When wurtzite GaN with Lu on 8.33% of the cation sites ((0001) film at -1% biaxial strain, one quasi-random Ga44Lu4N48 cell) is calculated with r2SCAN+rVV10 (remark: not checked against measurements), the cell parameter a is 3.189 Å and the unit-cell dimension along the c axis is 5.237 Å.

We ran r2SCAN on an O atom (bonded to 1 In, 1 Ga and 1 Zn; 3.23 Å from the defect) at an O vacancy holding one H (charge +1; as H on metal; the missing O was bonded to 2 In and 2 Zn; nearest metals In at 2.0 Å, Zn at 2.2 Å, In at 2.2 Å, Zn at 2.3 Å and Ga at 3.4 Å) in amorphous InGaZnO4 of low density (5.24 g/cm³) (remark: not checked against measurements; a learned potential made the glass; without the cell's charged background, about 0.2 eV higher per unit of positive charge; with the core hole its sign may differ) and found that its initial-state O 1s binding energy relative to the average for oxygen in the defect-free film is -0.21 eV and its initial-state O 1s core-level shift (CLS) from the same atom's binding energy in the pristine structure is 0.20 eV.

When a C atom (in C2H6N; bonded to 3 H and N; one of 2 alike) of the adsorbed product of the step SiMe3(NMe2) → SiMe3* + NMe2* on adsorbate-free Mo (110) facet (at a coverage of 0.89/nm²) is calculated with PBEsol ΔSCF on r2SCAN+rVV10 geometries (remark: its lab check passed, but had no case like this; the product may have lower forms), the C 1s binding energy (referenced to the Fermi level, calibrated to one measured line) is 285.31 eV.

We ran B2GP-PLYP-D3(BJ)//ωB97X-D3(BJ) on the gas-phase dissociative electron attachment e⁻ + Hdmamp → CH3C(CH2)(CH3)OH + NMe2⁻ (parent molecule: 1-dimethylamino-2-methyl-2-propanol) (remark: not checked against measurements) and found that its 0 K thermochemical threshold energy is 2.83 eV.

We ran RPBE on AlAs (F-43m, #216) ((111)[1-10] shear loading, all other σ_ij = 0) and found that its true shear stress at a shear strain of 1.4% is 0.46 GPa, its true shear stress at a shear strain of 3.5% is 1.13 GPa, its true shear stress at a shear strain of 7% is 2.23 GPa, its true shear stress at a shear strain of 10.5% is 3.24 GPa, its true shear stress at a shear strain of 14% is 4.13 GPa and its true shear stress at a shear strain of 17.5% is 4.90 GPa.

We ran r2SCAN+rVV10 on aluminum-doped ZrO2 in the polar Pca2_1 phase, Al on 6.25% of cation sites with compensating V_O on 1.56% of O sites ((001) thin film, in-plane biaxial strain -1%, one Zr30Al2O63 quasirandom supercell, homogeneous ferroelectric switching along the Pbcm path in which O²⁻ penetrates the cation planes) and found that its mean anion displacement relative to the cations is 0.763 Å and its Z* of an anion averaged over its travel is -1.98 e.

We ran transition-state theory on optB88-vdW//r2SCAN+rVV10 on bis(ethylcyclopentadienyl)ruthenium adsorbed on a full inhibitor layer of chlorotrimethylsilane (bound by SiMe3Cl → SiC3H8Cl* + ½ H2; 1.9 per nm²), less one molecule per cell, on bare (0001) face of ruthenium (1.57 nm² supercell, gas pressure 10 Pa) (remark: not checked against measurements; the inhibitors move aside, over an unknown barrier; the reference layer relaxed to a lower form; with estimated vibrations) and found that its log10(equilibrium coverage) of the molecularly adsorbed species at 250 °C, as a fraction of sites and with reactions neglected is 0.0.

We ran r2SCAN with HSE06 band edges on Cl_i in fluorite CaF2 (remark: a lower state may be missing) and found that its most positive stable charge state is 1 e and its q_min (lowest stable charge state) is -1 e.

We ran r2SCAN on interstitial Al in HfAl (Cmcm) (remark: not checked against measurements) and found that its effective defect formation energy in the stoichiometric compound at 300 °C is 3.28 eV.

We ran r2SCAN+rVV10 on a rearranged form of amorphous Si3N4 with F and NH, after replacing 3.4 N per nm² by 3 F each (1.16 nm² surface cell) (remark: a rebuilt layer, which a real surface needn't reach; from a provisional projection; one patch of a glass that a learned potential made) and found that its initial-state average ICOHP of the back bonds to N left unbroken, for surface Si that gains 1 added F neighbours is -8.03 eV and its average Si-N back-bond ICOHP after surface modification (unbroken bonds, surface Si with 1 added F) is -7.90 eV.

We ran PBE0-D3(BJ)//ωB97X-D3(BJ) on the gas-phase dissociation GeH3(iBu) → GeH2(iBu) + H (remark: not checked against measurements) and found that its D_0 is 3.44 eV.

When tetrakis(dimethylamido)hafnium adsorbed on a full inhibitor layer of pyridine (bound by pyridine + H* → C5H6N*; 1.4 per nm²), less one molecule per cell, on a-TiO2 with a surface OH coverage of 4.1 per nm² (1.46 nm² supercell) is calculated with r2SCAN+rVV10 (remark: not checked against measurements; one patch of a glass that a learned potential made), the molecular ΔE_ads (negative for binding) is -2.31 eV.

We ran RPBE on Ru2B3 (P63/mmc, #194) (remark: not checked against measurements) and found that its Fermi surface area (both spin channels included) is 20.4 Å⁻², its mean Fermi velocity v_F is 6.67 ×10⁵ m/s and its DOS at E_F is 0.205 states/(eV atom).

When the band of the O-H stretch of OH bonded to two Hf (one mode per cell) at the reacting site after the step O-H* + HfBr4 → O-HfBr3* + HBr on hydroxylated monoclinic HfO2(-111) with terminal and bridging OH densities of 2.3 and 2.3 nm⁻² respectively (cell area 1.3 nm²) is calculated with PBEsol (remark: such values missed their lab check in r2SCAN+rVV10; the product may have lower forms), the harmonic frequency ω is 3661 cm-1.

We ran transition-state theory on rev-vdW-DF2//r2SCAN+rVV10 (no better than guessing on published processes) on the initial uptake of HfCl4 after the inhibitor acetylacetone (enol) (100 Pa; a layer with a one-molecule gap in each cell wherever it stays) on disordered RuO2 layer on Ru(0001), with 3.8 OH per nm² (a model of ruthenium's native oxide) versus amorphous SiO2 with 4.1 OH per nm² (precursor supplied at 10 Pa) (remark: this method missed its lab check on sticking probabilities; first steps on ideal surfaces, not a film's selectivity; one patch of a glass that a learned potential made; the slab has a lower form; this approach missed its lab check on selectivity; uptake on oxidised Ru is rough) and found that its decimal log of the ratio of uptake rates on oxidized Ru and on SiO2 at 150 °C is 0.1, its decimal log of the ratio of uptake rates on oxidized Ru and on SiO2 at 250 °C is 0.4 and its decimal log of the ratio of uptake rates on oxidized Ru and on SiO2 at 350 °C is 1.0.

We ran rev-vdW-DF2 on the reaction Rh(acac)2* → Rh(CH3C(O)CC(CH3)O)(acac)* + H* on Al/Rh-terminated RhAl(110) (acac: acetylacetonate) (remark: this method puts whole depositions too far uphill) and found that its Δ_rE for separately adsorbed species is -0.35 eV.

We ran harmonic transition-state theory on r2SCAN+rVV10//rev-vdW-DF2 on the transformation of surface-bound Ta(NH2)Cl4 into surface-bound Ta(HCl)(NH)Cl3 on the nitrogen-terminated (10-11) face of epsilon-TaN (remark: the same calculation in rev-vdW-DF2 missed its lab check on barriers; a bond is so stretched that an adsorbate may be little more than its pieces; the barrier may be far too high, as the path may not begin at the reactant's lowest pose) and found that its log10(k_1/s⁻¹), forward step, T = 200 °C is -3.9, its log10(k_1/s⁻¹), forward step, T = 300 °C is -0.8 and its log10(k_1/s⁻¹), forward step, T = 400 °C is 1.3.

We ran LDA on r2SCAN+rVV10 geometries on Zr in place of Nb at the 180° domain wall on (11-20) in R3c LiNbO3 (the Y wall, charge -1, defect at (0, 0, 0) of the non-polar parent's rhombohedral cell, one defect per 82 Å² of wall) (remark: not checked against measurements) and found that its ΔE‡ for motion of the undefected domain wall, same area of wall is 0.141 eV.

We ran r2SCAN on a Zn atom (bonded to 4 O; 3.99 Å from the defect) at an O vacancy holding one H (charge +1; as H on metal; the missing O was bonded to 3 Ga; nearest metals Ga at 1.7 Å, Ga at 2.7 Å, Zn at 3.2 Å, Ga at 3.3 Å and Zn at 3.5 Å) in amorphous In-Ga-Zn oxide (In:Ga:Zn = 1:2:1) (remark: such values missed their lab check; a learned potential made the glass) and found that its ⁶⁷Zn C_Q is 37.9 MHz and its EFG asymmetry parameter η is 0.29.

We ran transition-state theory on HSE06-D3(BJ)//r2SCAN+rVV10 on the reaction O-GaMe2* + H2O → O-GaMe(OH)* + CH4 (co-reactant's ligand exchange; following O-H* + GaMe3 → O-GaMe2* + CH4; the grafted Ga is bonded to one O and one OH of the surface) on hydroxylated rutile SnO2 (110) surface with terminal and bridging OH densities of 4.7 and 4.7 nm⁻² respectively (1.29 nm² surface cell) (remark: r2SCAN+rVV10 missed its lab check on barriers; sensitive to the slab's thickness) and found that its log10 of the surface reaction rate constant in s⁻¹, starting from the adsorbed state, at 300 °C is 2.3 and its log10 of the surface reaction rate constant in s⁻¹, starting from the adsorbed state, at 400 °C is 4.0.

When a near-interface Si dangling bond (two Si neighbors and one O neighbor) in the HfO2/nitrided SiO2 gate stack on Si(001) (0.4 Å deep in Si, interface 4, bottom Si(001)/SiO2 interface) is calculated with HSE06 (remark: one site in one model; this method failed its lab check), the vertical transition level relative to the Si valence band maximum, q = +1 → 0 is 0.69 eV, the E_rel (q: +1 → 0, after the vertical transition) is 0.46 eV and the ΔQ (+1/0) is 3.1 amu^½ Å.

We ran optB86b-vdW on r2SCAN geometries on interstitial Cu in Hf (P63/mmc) (remark: not checked against measurements) and found that its E_sol(Cu) vs. bulk Cu is 2.16 eV.

When an isolated pair of neutral Be and Si atoms (lowest electronic state found, relative to the separate atoms) is calculated with scalar-relativistic LDA (remark: not checked against measurements), the potential energy of interaction with the atoms 2 Å apart is -2.122 eV.

When gaseous Mo(CO)2(NO)⁺ (singlet, cation of: dicarbonyl(nitrosyl)molybdenum) is calculated with ωB97X-D3(BJ), the Hirshfeld atomic charge of Mo is 0.79 e, the Hirshfeld charge on each CO ligand is 0.08 e and the Hirshfeld charge on the nitrosyl ligand is 0.05 e.

We ran PBEsol ΔSCF on r2SCAN+rVV10 geometries on an Al atom (in C4H10AlO; bonded to O and C, and to O and Ir of the surface) of reacted AlMe2(OiPr) (split into C4H10AlO (on Ir and O) and CH3 (on O)) on Ir(111) surface with a 1/4 ML (2×2) oxygen overlayer in fcc hollow sites (at a coverage of 0.98/nm²) (remark: not checked against measurements; other products may be lower) and found that its core-level Al 2p3/2 binding-energy shift (relative to Al bonded to O and 2 C in gaseous AlMe2(OiPr), after adding the adsorbate-free surface's work function) is -1.19 eV.

We ran TASK on an O-vacancy complex with 2 N in place of 2 neighboring O, near the interface between amorphous HfO2 and the amorphous In2O3 beneath it (0.0 Å deep in a-HfO2, measured from interface 1) (remark: one site in one model; a metastable level in HSE06; the defect moves or rebonds away from this site; includes a wider rearrangement of the stack; the same calculation in HSE06 missed its lab check) and found that its thermodynamic transition level ε(+1/0) relative to the valence band maximum of amorphous In2O3 is 1.14 eV.

When the [RuF3(H2O)3]⁺ cation in water (octahedral structure, 2S + 1 = 3) is calculated with B3LYP-D4/C-PCM with 12 explicit outer waters, the Ru–F bond length (avg.) is 1.920 Å, the Ru–water bond distance (avg.) is 2.009 Å, the no. of H-bonds donated to outer H₂O is 6 and the number of hydrogen bonds accepted from outer-sphere water molecules is 2.

We ran DLPNO-CCSD(T)/CBS//B3LYP-D4 plus ωB97M-V/SMD solvation on the aqueous reaction SiF3(NHSiH3) + NH3 → SiH3(NH2) + SiF3(NH2) (undissociated molecules at 1 mol/L in pure water, no explicit solvent) (remark: checked against only a few measurements) and found that its change in Gibbs energy on reaction at 25 °C is 2.5 kJ/mol.

We ran ωB97X-D3(BJ) on gaseous WCl5(AsH3)⁺ (singlet, cation of: (arsine)pentachlorotungsten) and found that its largest angle subtended at W by two Cl atoms is 163 °.

When a-InGaZnO (In:Ga:Zn = 1:1:2) with one O atom replaced by N (site-averaged) is calculated with r2SCAN (remark: a learned potential made the glass; not checked against measurements, and a related check on crystals missed), the incorporation energy of ½N2 into the O vacancy (initial charge 0, final charge -1, Fermi energy at the CBM, negative if exothermic) is 0.35 eV and the incorporation energy of ½N2 into the O vacancy (initial charge +2, final charge -1, Fermi energy at the CBM, negative if exothermic) is 0.30 eV.

We ran ωB97M-V//ωB97X-D3(BJ) on the gas-phase Br-loss channel [OsBr3]⁺ → [OsBr2]⁺ + Br (remark: not checked against measurements) and found that its dissociation energy at 0 K is 3.00 eV.

When B_Si in alpha-quartz SiO2 (P3221, #154) is calculated with r2SCAN, the nearest-neighbor B-O distance (charge state 0) is 1.41 Å and the boron displacement from the lattice site in the 0 charge state is 0.16 Å.